crystal & symmetry & case & method & remark & surface energy [J/m²] & lab value \\
\hline
In2GaAs3 & Imm2 & (010) surface, 12.6 Å thick layer & PET-OMat-S (machine-learned potential) & - & 0.47 & - \\
ordered Zr0.5Ti0.5O2 & P2/c & (001) surface, 5.1 Å thick layer & SevenNet-l3i5 (machine-learned potential) & - & 0.89 & - \\
monoclinic ZrO2 & P21/c & (010) surface, 5.2 Å film & DFT (PBEsol) & - & 2.43 & ZrO2 (monoclinic, P21/c): mean surface energy 3.4 J/m² (surface enthalpy, anhydrous surface, averaged over facets, calorimetry on nanoparticles) \\
Nb (niobium) & Im-3m & (001) surface, 8.2 Å thick layer & CHGNet 0.3.0 (machine-learned potential) & - & 1.96 & Nb (Im-3m): mean surface energy 2.1 J/m² (high temperature, near melting point) \\
ZnTe & F-43m & (110) surface, 17.5 Å film & DFT (PBEsol) & doubtful: it includes the strain energy of another functional's geometry & 0.41 & surface energy 0.56 J/m² ((110) face, fracture energy, fracture experiments) \\
GeS & R3m & (11-20) surface, 5.6 Å film & DFT (PBEsol) & - & 0.42 & - \\
NaCl-type thorium mononitride & - & (001) surface, 7.7 Å thick layer & r2SCAN+rVV10 & doubtful: it includes the strain energy of another functional's geometry & 1.53 & - \\
AlNbN2 & R-3m & (11-20) surface, 8.6 Å thick layer & DFT (PBE) & doubtful: it includes the strain energy of another functional's geometry & 2.55 & - \\
RuNiSi4 & C2/m & (100) surface, 6.2 Å thick layer & DFT (PBE) & doubtful: it includes the strain energy of another functional's geometry & 1.16 & - \\
Co3Pd & Imm2 & (100) surface, 3.9 Å thick layer & MACE-MPA-0 (machine-learned potential) & - & 2.11 & - \\
HfN (hafnium nitride) & P6_3/mmc & (10-10) surface, 8.1 Å thick layer & DFT (PBEsol) & - & 2.43 & - \\
Mo (molybdenum) & Im-3m & (111) surface, 6.3 Å thick layer & BLYP & - & 2.53 & Mo (bcc, Im-3m): mean surface energy 2.2 J/m² \\
ordered Hf0.5Ti0.5Si & P2_1/m & (010) surface, 3.7 Å thick layer & PET-OMAD-S (machine-learned potential) & - & 2.10 & - \\
Ta2O5 (tantala) & Pmmn & (010) surface, 13.1 Å thick layer & MACE-MPA-0 (machine-learned potential) & doubtful & 0.69 & - \\
SnCSi & P3m1 & (11-20) surface, 3.6 Å thick layer & DFT (PBEsol) & - & 1.21 & - \\
HfZrAu4 & C2/m & (100) surface, 13.1 Å film & DFT (PBEsol) & - & 1.80 & - \\
CoAg & P-6m2 & (11-20) surface, 9.3 Å thick layer & MACE-MPA-0 (machine-learned potential) & - & 0.70 & - \\
GeS2 & P3221 & (10-10) surface, 11.5 Å film & MACE-MPA-0+D3(BJ) (machine-learned potential) & - & 0.21 & - \\
cementite-type Pd3P & - & (010) surface, 11.1 Å thick layer & SevenNet-0 (machine-learned potential) & - & 1.03 & - \\
W2MoGeSi5 & Cm & (010) surface, 4.6 Å film & PET-MAD-S 1.6 (machine-learned potential) & - & 2.13 & - \\
NiAs-type VP & P63/mmc & (10-10) surface, 5.3 Å film & DFT (PBEsol) & - & 1.87 & - \\
Au2Ag & Immm & (010) surface, 4.1 Å thick layer & DFT (PBEsol) & - & 1.18 & - \\
SnS2 & I-42d & (110) surface, 10.9 Å film & MACE-MPA-0 (machine-learned potential) & - & 0.42 & - \\
LiGaSe2 (LGSe) & R3m & (11-20) surface, 8.1 Å thick layer & PET-OMAD-S (machine-learned potential) & - & 0.25 & - \\